We ran DFT-PBEsol on an O2SZn3(110) slab in Cmc21, No. 36 (film 10.2 angstroms in thickness) and found that its electron affinity χ is 4.7 eV.

We ran DFT-PBE on a Sn_Al center (site 1 of 4) in Al5Ta3 in Pmmm, No. 47 (10% Sn substitution) and found that its DOS within ~0.4 eV of EF is 0.529 states/eV per atom.

We ran DFT-r2SCAN on a Ga5InP6(010) slab in Cm, No. 8 (film 5.8 angstroms in thickness) and found that its electron affinity χ is 5.1 eV.

When an AlCu2GaO4(11-20) slab in P-3m1, No. 164 (film 4.4 angstroms in thickness) is calculated with DFT-PBE, the surface formation energy is 1.1 J/m².

When a Vac_Te⁰ center in ordered CdSe0.5Te0.5 in R3m, No. 160 (relative to the pure elements, supercell of 28 atoms) is calculated with DFT-PBE (remark: doubtful: it includes the strain energy of another functional's geometry), the formation energy E_f is 1.4 eV.

When a neutral Se vacancy (site 1 of 6) in a sheet of BiSb3Se6 (20-atom cell, from the pure elements) is calculated with DFT (LDA), the formation energy E_f is 1.4 eV.

When an Ag3Pd(100) slab in I4/mmm, No. 139 (film 8.2 angstroms in thickness) is calculated with DFT (LDA), the DOS within ~0.2 eV of EF is 0.293 states/eV per atom.

When a sheet of 1T-TiSe2 in P-3m1 (2 layers) is calculated with rev-vdW-DF2, the DOS within ~0.2 eV of EF is 0.277 states/eV per atom.

When the (110) surface of SnSiGe2 in I-42d (8.3 Å film, hydrogen-capped) is calculated with HSE06@PBE, the calculated energy band gap is 1.6 eV.

We ran PET-OMAD-S (machine-learned potential) on Bi3Sb in Cm and found that its E_form is 0.0 eV atom⁻¹.

We ran DFT-PBE on a Cd_Au center in AuO2Rb3 in R-3c, No. 167 (1 in every 4 substituted) (remark: doubtful: the moment doesn't fit the electron count, so bands are partly filled on this k-mesh) and found that its calculated widest band gap in the vicinity of the Fermi level is 1.082 eV and its calculated energy gap between occupied and unoccupied states is 0.000 eV.

We ran PET-MAD-S 1.6+D3(BJ) (machine-learned potential) on In6Ga6AsP2Sb9 in P1 and found that its E_form is -0.2 eV atom⁻¹.

When a (110) slab of rutile (titanium dioxide) (film 6.5 angstroms in thickness) is calculated with DFT (LDA) (remark: doubtful: it includes the strain energy of another functional's geometry), the surface formation energy is 0.7 J/m². Experiment gives TiO2 (rutile, P42/mnm) a mean surface energy of 2.2 J/m² (anhydrous surface).

We ran DFT-PBE on a CoFeNi(11-20) slab in P3m1, No. 156 (film 8.0 angstroms in thickness) and found that its ⟨dNN⟩ is 2.394 Å, its vertical distance between the film's topmost and bottommost nuclei is 6.028 Å and its shortest interatomic distance is 2.364 Å.

We ran LDA (VWN) on an ordered Hf0.5Zr0.5N(110) slab in P4/mmm, No. 123 (film 6.9 angstroms in thickness) (remark: doubtful: it includes the strain energy of another functional's geometry) and found that its surface formation energy is 1.9 J/m².

When a Be2Cd3S4Te(100) slab in I-4m2, No. 119 (film 5.8 angstroms in thickness) is calculated with PBE+D3(BJ) (remark: doubtful: it includes the strain energy of another functional's geometry), the surface formation energy is 0.5 J/m².

When a Pb_In center in InBr (indium(I) bromide) in Cmcm, No. 63 (1 in every 12 substituted) is calculated with DFT-PBEsol, the substitution energy E_sub is 0.7 eV.

We ran PET-OMat-S (machine-learned potential) on a Ni2Sc2Sn(100) slab in P4/mbm, No. 127 (film 7.0 angstroms in thickness) and found that its surface formation energy is 1.3 J/m².

When C2GaV in P3m1, No. 156 is calculated with DFT-PBEsol (remark: without LO-TO splitting), the highest-frequency Γ mode without LO–TO splitting is 674 cm⁻¹.

We ran PBE+D3(BJ) on a sheet of MoTe2 in P21/m (2 layers) and found that its DOS within ~0.2 eV of EF is 0.309 states/eV per atom.

When an As_S center (site 1 of 4) in SSeW in P3m1, No. 156 (1 in every 16 substituted) is calculated with rev-vdW-DF2 (remark: doubtful: it includes the strain energy of another functional's geometry), the substitution energy E_sub is 2.1 eV.

When an Al2NP(11-20) slab in R-3m, No. 166 (film 9.4 angstroms in thickness) is calculated with DFT-PBEsol, the ⟨dNN⟩ is 2.027 Å, the vertical distance between the film's topmost and bottommost nuclei is 9.945 Å and the shortest interatomic distance is 1.892 Å.

We ran DFT-r2SCAN on CaFe2P2 in I4/mmm, No. 139 (remark: doubtful: it includes the strain energy of another functional's geometry) and found that its E_form is -0.7 eV atom⁻¹.

When a Ge_i⁰ center in ordered Sn0.25Ge0.75 in P3m1, No. 156 (36-atom simulation cell, Sn-rich chemical potentials) is calculated with DFT (LDA) (remark: doubtful: it includes the strain energy of another functional's geometry), the formation energy E_f is 2.1 eV.